Simulation summary

a-In–Ga–Zn–O with cation ratio In:Ga:Zn = 1:4:1, In atom (bonded to 6 O; 3.79 Å from the defect) at an O vacancy holding one H (charge +1; as H on metal; the missing O was bonded to 2 Ga; nearest metals Ga at 1.8 Å, Ga at 2.4 Å, Zn at 2.7 Å, Ga at 2.9 Å and Zn at 3.0 Å) / LAK on r²SCAN geometries (remark: such values missed their lab check, which had only other elements; a learned potential made the glass) / indium-115 quadrupolar coupling C_Q: 98 MHz
amorphous In-Ga oxide (In:Ga = 2:1), In atom (with a share of the trapped electrons; neighbours O at 2.12, 2.21, 2.26, 2.31 and 2.48 Å; nearest metal Ga at 2.77 Å; 2.0 Å from the defect) at an O vacancy (charge 0; the missing O was bonded to 2 In and 1 Ga; nearest metals Ga at 1.6 Å, In at 2.0 Å, In at 2.6 Å, In at 3.1 Å and In at 3.4 Å) / LAK on r²SCAN geometries (remark: such values missed their lab check, which had only other elements; a learned potential made the glass; the sign means little, as η is near 1) / indium-115 quadrupolar coupling C_Q: -70 MHz / asymmetry parameter η of the electric field gradient tensor: 0.75
amorphous ternary oxide containing indium and gallium in a mole ratio of 3 to 1, In atom (bonded to 5 O at 2.06 to 2.27 Å), sample 6, generated by quenching, no defect introduced / r2SCAN (remark: such values missed their lab check, which had only other elements; a learned potential made the glass) / indium-115 quadrupolar coupling C_Q: 357 MHz / asymmetry parameter η of the electric field gradient tensor: 0.31
amorphous ternary oxide containing indium and gallium in a mole ratio of 1 to 2, In atom (bonded to 5 O; to 6 O without the defect; 3.12 Å from the defect) at an O vacancy (charge 0; the missing O was bonded to 3 Ga; nearest metals Ga at 1.5 Å, Ga at 1.6 Å, Ga at 2.6 Å, In at 3.1 Å and Ga at 3.4 Å) / r2SCAN (remark: such values missed their lab check, which had only other elements; a learned potential made the glass) / indium-115 quadrupolar coupling C_Q: -393 MHz / asymmetry parameter η of the electric field gradient tensor: 0.68
a-In–Ga–Zn–O with cation ratio In:Ga:Zn = 5:1:3, In atom (bonded to 5 O; 3.93 Å from the defect) at an O vacancy holding one H (charge -1; as H on metal; the missing O was bonded to 3 In and 1 Zn; nearest metals In at 2.0 Å, In at 2.0 Å, Zn at 2.3 Å, In at 2.5 Å and In at 3.7 Å) / HSE06 on r²SCAN geometries (remark: such values missed their lab check, which had only other elements; a learned potential made the glass; it may ionize in a larger cell; metals trap two of the electrons, and in HSE06 such forms are almost never as stable as charge +1) / indium-115 quadrupolar coupling C_Q: 269 MHz
a-In–Ga–Zn–O with cation ratio In:Ga:Zn = 2:1:1, In atom (neighbours O at 2.06, 2.08, 2.12, 2.12 and 2.39 Å; nearest metal In at 3.10 Å; 2.15 Å from the defect) at an O vacancy (charge +2; the missing O was bonded to 3 In and 1 Ga; nearest metals In at 2.2 Å, In at 2.3 Å, Ga at 2.4 Å, In at 2.5 Å and In at 3.3 Å) / r2SCAN (remark: such values missed their lab check, which had only other elements; a learned potential made the glass; the sign means little, as η is near 1) / indium-115 quadrupolar coupling C_Q: 206 MHz / asymmetry parameter η of the electric field gradient tensor: 0.97
amorphous ternary oxide containing indium and zinc in a mole ratio of 1 to 1, In atom (bonded to 6 O; 2.95 Å from the defect) at interstitial H (charge +1; as a hydroxyl; nearest metals Zn at 2.5 Å, Zn at 2.5 Å, In at 2.7 Å, In at 3.0 Å and In at 3.0 Å) / LAK on r²SCAN geometries (remark: such values missed their lab check, which had only other elements; a learned potential made the glass) / indium-115 quadrupolar coupling C_Q: -175 MHz
amorphous In-Ga-Zn oxide (In:Ga:Zn = 1:2:1), In atom (bonded to 4 O; to 5 O without the defect; 2.64 Å from the defect) at an O vacancy holding one H (charge +1; as H on metal; the missing O was bonded to 1 In, 1 Ga and 1 Zn; nearest metals Ga at 1.8 Å, Zn at 2.3 Å, In at 2.6 Å, Ga at 3.2 Å and Zn at 3.3 Å) / HSE06 on r²SCAN geometries (remark: such values missed their lab check, which had only other elements; a learned potential made the glass) / indium-115 quadrupolar coupling C_Q: -266 MHz
In2O3 with an amorphous structure, In atom (neighbours O at 2.05, 2.11, 2.16 and 2.19 Å; H at 1.88 Å; nearest metal In at 3.25 Å; 1.88 Å from the defect) at interstitial H (charge -1; as H on metal; nearest metals In at 1.9 Å, In at 2.7 Å, In at 2.9 Å, In at 3.1 Å and In at 3.2 Å) / r2SCAN (remark: such values missed their lab check, which had only other elements; a learned potential made the glass; usually not the lowest form at this charge) / indium-115 quadrupolar coupling C_Q: 188 MHz / asymmetry parameter η of the electric field gradient tensor: 0.70
a-In–Ga–Zn–O with cation ratio In:Ga:Zn = 1:3:2, In atom (bonded to 5 O at 2.06 to 2.29 Å), sample 6, generated by quenching, no defect introduced / HSE06 on r²SCAN geometries (remark: such values missed their lab check, which had only other elements; a learned potential made the glass; the sign means little, as η is near 1) / indium-115 quadrupolar coupling C_Q: 205 MHz
a-In–Ga–Zn–O with cation ratio In:Ga:Zn = 2:1:3, In atom (with a share of the trapped electrons; neighbours O at 2.09, 2.12, 2.27 and 2.54 Å; nearest metal Zn at 2.54 Å; 5.04 Å from the defect) at interstitial H (charge -1; as a hydroxyl; nearest metals Zn at 2.3 Å, Zn at 2.4 Å, Zn at 2.5 Å, Zn at 2.6 Å and In at 2.8 Å) / HSE06 on r²SCAN geometries (remark: such values missed their lab check, which had only other elements; a learned potential made the glass; metals trap two of the electrons, and in HSE06 such forms are almost never as stable as charge +1; includes a lasting rearrangement of the glass) / indium-115 quadrupolar coupling C_Q: -498 MHz / asymmetry parameter η of the electric field gradient tensor: 0.24
a-In–Ga–Zn–O with cation ratio In:Ga:Zn = 4:1:1, In atom (neighbours O at 2.11, 2.21, 2.22 and 2.23 Å; H at 1.80 Å; nearest metal In at 3.29 Å; 1.8 Å from the defect) at interstitial H (charge -1; as H on metal; nearest metals In at 1.8 Å, In at 3.1 Å, In at 3.4 Å, In at 3.5 Å and In at 3.5 Å) / r2SCAN (remark: such values missed their lab check, which had only other elements; a learned potential made the glass; usually not the lowest form at this charge) / indium-115 quadrupolar coupling C_Q: -168 MHz / asymmetry parameter η of the electric field gradient tensor: 0.13
a-In–Ga–Zn–O with cation ratio In:Ga:Zn = 10:1:1, In atom (bonded to 5 O at 2.09 to 2.17 Å), sample 6, generated by quenching, no defect introduced / r2SCAN (remark: such values missed their lab check, which had only other elements; a learned potential made the glass) / indium-115 quadrupolar coupling C_Q: -166 MHz / asymmetry parameter η of the electric field gradient tensor: 0.84
amorphous ternary oxide containing indium and zinc in a mole ratio of 2 to 1, In atom (bonded to 6 O at 2.09 to 2.43 Å), sample 3, generated by quenching, no defect introduced / HSE06 on r²SCAN geometries (remark: such values missed their lab check, which had only other elements; a learned potential made the glass) / indium-115 quadrupolar coupling C_Q: 315 MHz
amorphous In-Ga oxide (In:Ga = 1:1), In atom (with a share of the trapped electrons; neighbours O at 2.11, 2.13 and 2.18 Å; nearest metal Ga at 2.75 Å; 1.49 Å from the defect) at an O vacancy (charge 0; the missing O was bonded to 1 In and 2 Ga; nearest metals In at 1.5 Å, Ga at 1.8 Å, Ga at 2.5 Å, Ga at 3.0 Å and Ga at 3.6 Å) / LAK on r²SCAN geometries (remark: such values missed their lab check, which had only other elements; a learned potential made the glass) / indium-115 quadrupolar coupling C_Q: 153 MHz / asymmetry parameter η of the electric field gradient tensor: 0.76
amorphous In-Ga-Zn oxide (In:Ga:Zn = 2:3:1), In atom (bonded to 6 O at 2.17 to 2.28 Å), defect-free, quenched sample 8 / r2SCAN (remark: such values missed their lab check, which had only other elements; a learned potential made the glass; the sign means little, as η is near 1) / indium-115 quadrupolar coupling C_Q: 83 MHz / asymmetry parameter η of the electric field gradient tensor: 1
amorphous ternary oxide containing indium and zinc in a mole ratio of 5 to 1, In atom (bonded to 6 O at 2.17 to 2.30 Å), sample 6, generated by quenching, no defect introduced / r2SCAN (remark: such values missed their lab check, which had only other elements; a learned potential made the glass) / indium-115 quadrupolar coupling C_Q: 170 MHz / asymmetry parameter η of the electric field gradient tensor: 0.72
amorphous InGaZnO4 (cooled at 3 K/ps), In atom (bonded to 6 O; 2.77 Å from the defect) at interstitial H (charge +1; as a hydroxyl; nearest metals Ga at 2.3 Å, Ga at 2.6 Å, In at 2.8 Å, Zn at 2.9 Å and In at 3.0 Å) / r2SCAN (remark: such values missed their lab check, which had only other elements; a learned potential made the glass; includes a lasting rearrangement of the glass) / indium-115 quadrupolar coupling C_Q: -195 MHz / asymmetry parameter η of the electric field gradient tensor: 0.73
a-In–Ga–Zn–O with cation ratio In:Ga:Zn = 3:2:1, In atom (bonded to 6 O; 3.53 Å from the defect) at an O vacancy holding two H (charge 0; as two H on metals; the missing O was bonded to 1 In and 2 Ga; nearest metals Ga at 2.1 Å, In at 2.1 Å, Ga at 2.4 Å, Ga at 3.2 Å and In at 3.7 Å) / LAK on r²SCAN geometries (remark: such values missed their lab check, which had only other elements; a learned potential made the glass; the sign means little, as η is near 1) / indium-115 quadrupolar coupling C_Q: -120 MHz
amorphous In-Zn oxide (In:Zn = 1:2), In atom (bonded to 6 O; 2.58 Å from the defect) at interstitial H (charge +1; as a hydroxyl; nearest metals Zn at 2.5 Å, In at 2.6 Å, Zn at 2.6 Å, Zn at 2.6 Å and In at 3.0 Å) / r2SCAN (remark: such values missed their lab check, which had only other elements; a learned potential made the glass; includes a lasting rearrangement of the glass) / indium-115 quadrupolar coupling C_Q: -259 MHz / asymmetry parameter η of the electric field gradient tensor: 0.37
a-In–Ga–Zn–O with cation ratio In:Ga:Zn = 3:1:1, In atom (with a share of the trapped electrons; neighbours O at 2.01, 2.15, 2.17 and 2.36 Å; nearest metal Ga at 2.63 Å; 1.63 Å from the defect) at an O vacancy with one H 4.0 Å away (charge -1; as H on metal; the missing O was bonded to 2 In and 2 Zn; the metals nearest to the vacant site are Ga at 1.6 Å, In at 1.6 Å, Zn at 2.1 Å, Ga at 3.2 Å and Zn at 3.4 Å) / r2SCAN (remark: such values missed their lab check, which had only other elements; a learned potential made the glass; it may ionize in a larger cell; metals trap two of the electrons, and in HSE06 such forms are almost never as stable as charge +1) / indium-115 quadrupolar coupling C_Q: 201 MHz / asymmetry parameter η of the electric field gradient tensor: 0.56